Formula; Symmetry; System; Theory; Result
trigonal barium disilicide; -; under uniaxial strain of -3% in the [1-100] direction; DFT (r2SCAN); "density of states N(E) averaged over approximately E_F ± 0.2 eV 0.273 states/eV per atom; average v_F 5.812 10⁵ m/s; strain energy E_s 6.768 meV atom⁻¹; uniaxial stress σ (positive in tension) -2.864 GPa"
InGaBi2; P3m1; -; DFT (PBEsol); density of states N(E) averaged over approximately E_F ± 0.2 eV 0.100 states/eV per atom
CdMgSTe; I-4m2; -; DFT (PBEsol); density of states N(E) averaged over approximately E_F ± 0.2 eV 0.115 states/eV per atom
gallium selenide; P63/mmc, no. 194; -; M06-SX; "density of states N(E) averaged over approximately E_F ± 0.2 eV 0.278 states/eV per atom; average v_F 9.135 10⁵ m/s"